Hf3SiO8 (Immm) was studied in PBEsol, where its ΔH_mix relative to SiO2 (P42/mnm) and HfO2 (P42/mnm) equals 100.5 meV/atom.